First-principles data

According to r2SCAN, ScGaS3 in Pnma (remark: without LO-TO splitting) has a highest zone-center phonon frequency of 403 cm⁻¹.

According to r2SCAN+rVV10, stannic iodate in No. 2 (remark: without LO-TO splitting) has a highest zone-center phonon frequency of 856 cm⁻¹.

At the r2SCAN+rVV10 level, BiTaS4 in C2/m (remark: has imaginary modes; without LO-TO splitting) shows a highest zone-center phonon frequency of 351 cm⁻¹.

At the r2SCAN level, Ba₃Bi₂O₇ in No. 139 (remark: has imaginary modes; without LO-TO splitting) shows a highest zone-center phonon frequency of 487 cm⁻¹.

At the r2SCAN+rVV10 level, In2SnTe4 in I-4 (remark: without LO-TO splitting) shows a highest zone-center phonon frequency of 176 cm⁻¹.

According to r2SCAN, Mg2MnSc2S6 in C2/m (remark: without LO-TO splitting) has a highest zone-center phonon frequency of 337 cm⁻¹.

According to r2SCAN, Sr₅Cr₂N₆ in No. 15 (remark: without LO-TO splitting) has a highest zone-center phonon frequency of 739 cm⁻¹.

At the r2SCAN level, Zn3In2O6 in R3m (remark: without LO-TO splitting) shows a highest zone-center phonon frequency of 714 cm⁻¹.

According to r2SCAN, NaMnSb in No. 129 (remark: without LO-TO splitting) has a highest zone-center phonon frequency of 213 cm⁻¹.

According to r2SCAN, CaInNbO5 in C2/c (remark: has imaginary modes; without LO-TO splitting) has a highest zone-center phonon frequency of 857 cm⁻¹.

According to r2SCAN, Sr₃V₂H₂O₅ in No. 71 (remark: without LO-TO splitting) has a highest zone-center phonon frequency of 1447 cm⁻¹.

At the r2SCAN+U+rVV10 level, Fe(AsF₃)₂(AsF₆)₂ in No. 14 (remark: without LO-TO splitting) shows a highest zone-center phonon frequency of 771 cm⁻¹.

According to r2SCAN+rVV10, Zr(SeO3)2 in P-3m1 (remark: has imaginary modes; without LO-TO splitting) has a highest zone-center phonon frequency of 984 cm⁻¹.

According to r2SCAN+U, Y5Mo2O12 in Pmn21 (remark: without LO-TO splitting) has a highest zone-center phonon frequency of 790 cm⁻¹.

According to r2SCAN, AlNb₃(AsO₄)₆ in No. 146 (remark: without LO-TO splitting) has a highest zone-center phonon frequency of 1050 cm⁻¹.

At the PBEsol+U level, Ba₂V₃O₉ in No. 4 (remark: without LO-TO splitting) shows a highest zone-center phonon frequency of 913 cm⁻¹.

According to r2SCAN, Ba₂LaNbO₆ in No. 12 (remark: without LO-TO splitting) has a highest zone-center phonon frequency of 763 cm⁻¹.

At the PBEsol+U level, Ce3CoAlS7 in P63 (remark: without LO-TO splitting) shows a highest zone-center phonon frequency of 471 cm⁻¹.

At the r2SCAN level, La₂Ta₂O₇F₂ in No. 12 (remark: without LO-TO splitting) shows a highest zone-center phonon frequency of 890 cm⁻¹.

According to r2SCAN+rVV10, SrMgSe2 in R-3m (remark: without LO-TO splitting) has a highest zone-center phonon frequency of 257 cm⁻¹.

At the r2SCAN level, PdSb₂O₆ in No. 162 (remark: without LO-TO splitting) shows a highest zone-center phonon frequency of 662 cm⁻¹.

At the r2SCAN+rVV10 level, K₂AgP in No. 63 (remark: without LO-TO splitting) shows a highest zone-center phonon frequency of 301 cm⁻¹.

At the r2SCAN+U level, CaCoFeF6 in P42nm (remark: without LO-TO splitting) shows a highest zone-center phonon frequency of 494 cm⁻¹.

According to r2SCAN, AgScSbS4 in Imma (remark: has imaginary modes; without LO-TO splitting) has a highest zone-center phonon frequency of 344 cm⁻¹.